{"formula": "I loss from cyclic CH(SiI2)CHCHCHCH* to cyclic CH(SiI)CHCHCHCH* and adsorbed I on Si-terminated NiSi2(111)", "xc": "optB88-vdW//rev-vdW-DF2", "remark": "not checked against measurements", "energy change of the surface reaction, each species adsorbed on its own [eV]": 0.01}
{"formula": "rutile-type TiO2", "case": "(111) film clamped to the lattice of SnO2, space group Cc, the ideal rutile cell's axes a ≤ b, single domain at 0 K and fixed strain", "xc": "LDA", "remark": "the same calculation in r2SCAN+rVV10 missed its lab check; the cell is polar, so this may be a frozen ferroelectric's response; undoped rutile TiO2 comes out much too soft", "large-signal εr (E ⊥ film plane, ±1 MV/cm)": 151, "induced OOP polarization at 1 MV/cm (dielectrically stiffer sense) [μC/cm2]": 10.72, "out-of-plane energy storage density at 1 MV/cm (stiffer polarity) [J/cm³]": 5.05}
{"formula": "cerium-doped HfO2, monoclinic P21/c polymorph, 6.25% cation-site doping", "case": "relaxed lattice parameters and positions (zero stress), one Hf30Ce2O64 SQS, no configurational averaging", "xc": "r2SCAN+rVV10", "remark": "not checked against measurements", "energy above the polar orthorhombic phase (Pca2_1) [meV per formula unit]": -27.7}
{"formula": "GaAs", "sg": "F-43m, #216", "case": "interstitial He at the extrinsic stacking fault on (111), in the q = 0 charge state", "xc": "r2SCAN (VASP)", "q_Bader(He) at the lowest-energy site in or beside the fault [e]": -0.1, "d_min(He–Ga) at the lowest-energy site in or beside the fault [angstrom]": 2.608, "Bader charge of He far from the fault [e]": -0.1, "minimum He–Ga distance far from the fault plane [angstrom]": 2.503, "relaxation volume at a bulk-like site far from the fault plane [Å³]": 4.1}
{"formula": "gas-phase reaction MgCp2 → MgCp + Cp", "xc": "ωB97M-V//PBE0-D3(BJ)", "remark": "not checked against measurements", "bond dissociation enthalpy, ΔH_298 [kJ/mol]": 348.6, "G(products) − G(reactants) at 298 K and 1 bar [kJ/mol]": 292, "G(products) − G(reactants) at 500 K and 1 bar [kJ/mol]": 252, "G(products) − G(reactants) at 700 K and 1 bar [kJ/mol]": 213}
{"formula": "conversion of adsorbed CH2CH(CH)O and adsorbed oxygen into adsorbed CH2CH(C)O and adsorbed OH on Rh(211)", "xc": "rev-vdW-DF2", "remark": "this method missed its lab check", "reaction barrier referenced to the separately adsorbed reactants [eV]": 1.31}
{"formula": "interstitial oxygen in amorphous Ga2O3", "case": "site optimized at q = 0 to a peroxide unit, with Ga neighbors 1.97 and 2.01 Å from one O and 1.88 and 2.12 Å from the other", "xc": "HISS", "remark": "a learned potential made the glass; not checked against measurements, and a related check on crystals missed; one site in one model", "E_CBM - E(−2/0) [eV]": 2.33, "E(−2/0) - E_VBM [eV]": 2.40}
{"formula": "(-111)-oriented monoclinic ZrO2 with a hydroxylated surface holding 2.3 terminal OH, 2.3 bridged OH and 2.3 H2O per square nanometre", "case": "surface Zr atom (bonded to 7 O; 2.7 Å below the surface's top heavy atom; one of 9 alike)", "xc": "r2SCAN on r2SCAN+rVV10 geometries", "ground-state partial charge on Zr from Bader analysis [e]": 2.65, "QTAIM charge of Zr in the presence of the core hole, including the hole's charge [e]": 2.70, "spread of the Zr 3d5/2 initial-state shifts across like atoms (highest minus lowest) [eV]": 0.21}
{"formula": "silicon (100)-(2×1) whose dimers each hold one OH and one hydrogen, with all OH on the same side of the row", "case": "etch step (*Si)2(*SiH)Si(OH) + HF(g) + HF(g) → (*Si)2(*SiH)SiF + HF(g) + H2O(g) (HF replacing OH, with a second HF as the proton's relay), periodic surface cell, 1.18 nm² in area", "xc": "r2SCAN+rVV10", "remark": "the saddle covers only a later part of the step", "lower bound on the imaginary-mode wavenumber of the transition state [cm^-1]": 70}
{"formula": "perovskite (SrHfO3)_8 cell with 1 O missing and Mg occupying 1 of the Hf positions", "case": "stress-free P1 cell, most stable ordering found, pseudocubic frame with a ≤ b ≤ c", "xc": "LDA", "remark": "not checked against measurements; includes local shifts around the defects", "average polar displacement of Hf along a [angstrom]": 0.036, "b component of the average Hf polar displacement [angstrom]": 0.014, "c component of the average Hf polar displacement [angstrom]": 0.007, "ionic polarisation using formal charges [μC/cm2]": 4.5}
{"formula": "Ni2Si", "sg": "Pnma", "xc": "PBEsol on rescaled r2SCAN geometries", "E_f [eV per atom]": -0.63, "expt.": "formation enthalpy -0.455 eV/atom (anti-PbCl2 type, low-temperature form, 298 K)"}
{"formula": "aqueous [Ce(OH)2(H2O)5]⁺ ion", "case": "distorted capped trigonal prismatic, doublet", "xc": "ωB97M-V/SMD//B3LYP-D4 with no outer waters", "energy of the highest occupied molecular orbital [eV]": -8.102, "lowest unoccupied MO energy (orbital may be spatially diffuse) [eV]": 0.303, "continuum solvation free energy ΔG_solv [kJ/mol]": -512.0, "dipole moment (origin at the center of mass) [D]": 21.41}
{"formula": "gaseous Ir(CO)(NH3)", "case": "name: ammine(carbonyl)iridium", "xc": "CCSD(T)//ωB97X-D3(BJ)", "remark": "not checked against measurements; includes a large, rough spin-orbit shift", "E(neutral) − E(anion) with both at the neutral equilibrium geometry [eV]": 0.60, "EA_adiab [eV]": 0.74, "VDE of the anion [eV]": 0.78}
{"formula": "the gas-phase dissociation PdH(acac)⁻ → PdH⁻ + acac", "case": "acac: acetylacetonato", "xc": "ωB97M-V//ωB97X-D3(BJ)", "remark": "not checked against measurements", "energy of dissociation at 0 K [eV]": 3.11}
{"formula": "gaseous Ta(GeH3)Cl4", "xc": "PBE0-D3(BJ)", "dipole moment [D]": 0.34, "energy of the highest occupied molecular orbital [eV]": -7.70, "calculated frontier orbital energy gap [eV]": 4.44, "E_ZPVE [kJ/mol]": 74.2, "standard-state entropy at 298 K [J/(mol K)]": 461, "harmonic IR peak position of the most intense band [cm^-1]": 779}
{"formula": "antipolar orthorhombic (Pbca) HfO2 with Ca on 3.12% of the cation sites and compensating vacancies on 1.56% of the O sites", "case": "clamped to the polar phase's (111) plane at -2% biaxial strain, in its own lowest orientation, one quasi-random Hf31CaO63 cell", "xc": "r²SCAN", "remark": "not checked against measurements", "calculated bandgap (counting any defect levels) [eV]": 4.41}